DFT results

When the reaction Pt(CH2CHCH2)2* → Pt(CH2CHCH2)(CH2CHCH)* + H* on Si-terminated PtSi(011) (axes b < a < c) precovered with 17.7 Pt per nm² (lateral cell area: 1.58 nm²) is calculated with harmonic transition-state theory on RPBE//rev-vdW-DF2 (remark: the surface itself rearranges; DFT didn't follow the whole path; may be too fast, as any rise to the separated fragments isn't counted), the log10 of the forward rate constant in s⁻¹ at 200 °C is -1.2, the log10 of the forward rate constant in s⁻¹ at 300 °C is 1.2 and the log10 of the forward rate constant in s⁻¹ at 400 °C is 2.9.
We ran DFT-r2SCAN on an O atom (bonded to 3 In and 1 Ga; 2.69 Å from the defect) at an O vacancy with one H 2.2 Å away (charge -1; as H on metal; the missing O was bonded to 4 In; the metals nearest to the vacant site are In at 1.8 Å, In at 2.0 Å, In at 2.4 Å, In at 2.6 Å and In at 3.7 Å) in amorphous mixed oxide of indium, gallium and zinc in the atomic proportions 3:1:1 (remark: not checked against measurements; a learned potential made the glass; it may ionize in a larger cell; metals trap two of the electrons, and in HSE06 such forms are almost never as stable as charge +1; without the cell's charged background, about 0.2 eV higher per unit of positive charge; with the core hole its sign may differ) and found that its O 1s XPS binding energy shift (initial-state approximation) referenced to the mean of all O sites in the defect-free film is 0.61 eV and its defect-induced initial-state shift in the O 1s binding energy of the same atom is 0.17 eV.
When CH2CO adsorbed on Rh(100) is calculated with detailed balance with unit sticking on r²SCAN+rVV10//rev-vdW-DF2 (remark: the same calculation in rev-vdW-DF2 missed its lab check on binding energies), the log10 of the thermal desorption rate constant k_des in s⁻¹ at 200 °C is -9.1, the log10 of the thermal desorption rate constant k_des in s⁻¹ at 300 °C is -4.4 and the log10 of the thermal desorption rate constant k_des in s⁻¹ at 400 °C is -1.1.
When a shorted MIM structure with TiC(001) plates and a (001)-oriented P4mm PbZr0.5Ti0.5O3 insulator (17 cation planes thick, ending in (Zr,Ti)O2, ordered alloy, rock-salt TiC strained to fit the film, abrupt single-domain model, planes counted from the interface that the polarization points away from) is calculated with r²SCAN+rVV10 (remark: not checked against measurements; the electrode is strained by up to 7.7%), the average cation Bader charge in cation layer 1 is 2.40 e, the average cation Bader charge in cation layer 2 is 1.41 e, the average cation Bader charge in cation layer 3 is 2.46 e, the average cation Bader charge in cation layer 4 is 1.40 e, the average cation Bader charge in cation layer 5 is 2.46 e and the average cation Bader charge in cation layer 6 is 1.40 e.
We ran DFT-r2SCAN on a Ga atom (bonded to 4 O; 3.83 Å from the defect) at an O vacancy holding one H (charge -1; as H on metal; the missing O was bonded to 1 Ga and 2 Zn; nearest metals Zn at 1.2 Å, Zn at 1.8 Å, Ga at 1.9 Å, Zn at 3.3 Å and Ga at 3.8 Å) in low-density amorphous InGaZnO4 (5.53 g/cm³) (remark: not checked against measurements; a learned potential made the glass; it may ionize in a larger cell; metals trap two of the electrons, and in HSE06 such forms are almost never as stable as charge +1; without the cell's charged background, about 0.2 eV higher per unit of positive charge; with the core hole its sign may differ) and found that its Ga 1s XPS binding energy shift (initial-state approximation) referenced to the mean of all Ga sites in the defect-free film is -0.08 eV and its defect-induced initial-state shift in the Ga 1s binding energy of the same atom is -0.03 eV.
When an O atom (neighbours Ga at 1.87 Å (which has 4 O), Ga at 1.93 Å (4 O), Ga at 1.94 Å (5 O)) in Ga2O3 in the amorphous state (quenched structure 6, no defects, broadening of 1 eV, energy axis shifted so the ZnO peak matches experiment) is calculated with LAK with a full core hole on r²SCAN geometries (remark: such values missed their lab check; a learned potential made the glass), the E_onset (O K-edge, σ = 0.25 Mb) is 533.05 eV, the O K-edge absorption centroid position in the 528–548 eV window is 538.75 eV, the E_peak (O K-edge XAS, peak 1 of 2) is 534.7 eV and the E_peak (O K-edge XAS, 2nd of 2 peaks) is 538.0 eV.
We ran ωB97M-V/SMD//B3LYP-D4 on the fourth transition state in the aqueous cleavage of the Si-Si bond of SiF3-SiH2PH2 (a cluster model of phosphorus-doped silicon) by HF2⁻ (3 further explicit waters, etchant at 1 mol/L, associative path; at this point: 2 H transfers) and found that its partial charge on the central Si from IAO population analysis is 2.10 e and its IAO partial charge of the leaving silicon atom is -0.14 e.
When Mn on Ga's site next to Sn on Ga's site in wurtzite GaN (P63mc) (in its lowest form at each charge) is calculated with DFT-HSE06 (remark: not checked against measurements), the lowest principal elastic dipole moment at charge 0 (positive sign: defect expands the lattice) is 12.5 eV, the intermediate eigenvalue of the elastic dipole tensor in charge state 0 (positive for lattice expansion) is 12.8 eV and the maximum eigenvalue of the elastic dipole tensor Pij for q = 0 (positive = expansive) is 13.5 eV.
We ran r²SCAN molecular dynamics on one impact of a neutral 25 eV Ar atom on Si(100)(2×1)-Cl, one Cl per dimer atom, with F substituted for Cl at 6.8 nm⁻² (incident along the surface normal, aim point 0.1 Å from the topmost Si, trajectory 0.59 Å from F (1.5 Å above the top) and 0.10 Å from a top Si, T = 0 K, depth measured down from the topmost host atom (negative above)) (remark: one trajectory, not a mean) and found that its lattice kinetic energy of the slab at time 374.2 fs is 6.63 eV.
When Co dissolved in cubic Ni3Si (trinickel silicide) (Pm-3m, No. 221) (chemical potentials bounded by the elemental phases or spontaneous vacancy formation, competing compounds not considered) is calculated with PBEsol on r²SCAN geometries (remark: the same calculation in r2SCAN missed its lab check; this route is in doubt), the activation energy for Ni-vacancy-mediated diffusion at equilibrium under Ni-rich conditions, referenced to the most stable site is 2.94 eV and the Q (V_Ni mechanism, equilibrium, Si-rich, from the most stable site) is 2.23 eV.
We ran rev-vdW-DF2 on an ordered monolayer of the phosphonic acid C2H7O3P (R-PO(OH)2 → RPO3H* + ½ H2, R = ethyl) on clean Ni(111) (1-molecule cell, 3.21 molecules/nm²) (remark: this kind of calculation missed its lab check; such changes were mostly too negative) and found that its work function change upon coating is -1.38 eV.
We ran rev-vdW-DF2//r²SCAN+rVV10 on the etch step CF3I(g) → CF3 (near the surface, with no covalent bond to it) + I (on 2 Ni) (CF3I breaking its C-I bond) on clean NiO(100) (A = 1.38 nm² per surface cell) (remark: not checked against measurements; no Hubbard U) and found that its E_ads before reaction (negative = bound) is -0.53 eV.